First-principles data

MS0 gives the (100) surface of In4AlP4Sb (space group I-4m2) (6.3 Å film) (remark: doubtful: it includes the strain energy of another functional's geometry) a surface energy of 0.70 J/m².

DFT-LDA predicts that a Ge1 Ti2(10-10) slab (space group P-62m) (t_film = 11.9 Å) (remark: doubtful: it includes the strain energy of another functional's geometry) has a surface energy of 2.55 J/m².

DFT-LDA predicts that a Li2 O3 Zr1(010) slab (space group Cmmm) (t_film = 9.5 Å) has a surface energy of 0.80 J/m².

HSE06 hybrid DFT predicts that a Ga1 In1 La2(110) slab (space group P4/mmm) (t_film = 5.4 Å) (remark: doubtful: it includes the strain energy of another functional's geometry) has a surface energy of 0.83 J/m².

r2SCAN meta-GGA predicts that an Ag1 S2 Y1(110) slab (space group C2/m) (t_film = 11.5 Å) has a surface energy of 0.67 J/m².

DFT (PBEsol) predicts that a Rh2 Ti2 Y1(100) slab (space group I4/mmm) (t_film = 4.2 Å) has a surface energy of 1.76 J/m².

vdW-DF gives an Al2 Ir1 La1(11-20) slab (space group R3m) (t_film = 4.4 Å) (remark: doubtful: it includes the strain energy of another functional's geometry) a surface energy of 1.24 J/m².

DFT (PBEsol) predicts that an Al4 Ni1(110) slab (space group I4/mmm) (t_film = 3.9 Å) has a surface energy of 1.47 J/m².

DFT (PBEsol) predicts that the (010) surface of Ta4TiC5 (space group Immm) (4.4 Å film) has a surface energy of 2.07 J/m².

DFT (PBEsol) predicts that a Mn1 Ti1 W2(110) slab (space group F-43m) (t_film = 4.3 Å) has a surface energy of 2.97 J/m².

HSE06 hybrid DFT predicts that an Ag1 Ge1 Sc1(11-20) slab (space group P-6m2) (t_film = 8.6 Å) (remark: doubtful: it includes the strain energy of another functional's geometry) has a surface energy of 1.28 J/m².

DFT (PBEsol) predicts that a Ba1 In2 Ir1 Pd1(100) slab (space group P4/nmm) (t_film = 4.7 Å) has a surface energy of 0.70 J/m².